First-principles data

Calculations on CaRuPb2O6 in R-3 with DFT-r2SCAN yield a magnetic moment of 0.20 μ_B/atom. With mBEEF, we obtain for monoclinic Mg2Ir2Ga3 in C2/m, No. 12 (+2.4% (001) biaxial strain) a N(E) within ~0.2 eV of E_F of 0.387 states/eV per atom. With DFT-PBEsol, we obtain for cubic Ba2CeSnO6 in Fm-3m, No. 225 (remark: doubtful) a m_h* (harmonic average over directions) of 1.828 mₑ. With DFT (LDA), we obtain for monoclinic Au5Ni4 in C2/m, No. 12 (ferromagnetic) (remark: doubtful) an electron spin polarization in an energy window around E_F of -27.48 %. With DFT-HSE06, we obtain for Mg6Zn3HgS2Te8 in Cm (+1% biaxial strain in the (100) plane) a mean atomic volume of 30.7 Å3/atom. With DFT-PBEsol, we obtain for hexagonal Pd2Si3 in P63/mmc, No. 194 a K_0 of 153 GPa. With MACE-MPA-0 (machine-learned potential), we obtain for Sc3BiO in Pm-3m (on the lattice of Sc3InO) a K_0 of 112 GPa. With DFT-PBEsol, we obtain for AuCu3-type UPb3 in Pm-3m, No. 221 a transverse elastic wave velocity in the polycrystal of 1.381 km s⁻¹ and a Debye temperature from elastic wave velocities of 154.5 K. Calculations on UPtAs2 in P4/nmm with PET-OMat-S (machine-learned potential) yield a lowest optical-branch frequency at the BZ center (negative for an imaginary mode) of 48.94 cm⁻¹. Calculations on orthorhombic B5PN2Sb2 in Imm2, No. 44 with DFT-r2SCAN yield an E_f of 0.45 eV atom⁻¹. Calculations on monoclinic Ba2YZrO6 in C2/m, No. 12 (pressure: 20 GPa) with OFR2 (remark: doubtful: the average over energy may be far from the value at the Fermi level itself, and can even change the other way) yield a N(E) within ~0.2 eV of E_F of 1.028 states/eV per atom. With DFT (LDA), we obtain for trigonal ZrSnPtS6 in P3m1, No. 156 (+0.5% (0001) biaxial strain) an electron effective mass m* of 0.55 mₑ. With DFT-HSE06, we obtain for tetragonal GaBP2 in P-4m2, No. 115 (lattice fixed to that of GaBAs2) a calculated direct band gap of 1.795 eV. With r2SCAN+SOC, we obtain for trigonal NbWMoSe6 in P3m1, No. 156 a calculated band gap of 0.00 eV. Calculations on orthorhombic PbZn2O3 in Immm, No. 71 with DFT-r2SCAN yield an E_f of -1.35 eV atom⁻¹. With DFT-HSE06, we obtain for trigonal RbTlZn2As2 in P-3m1, No. 164 a calculated band gap of 1.01 eV.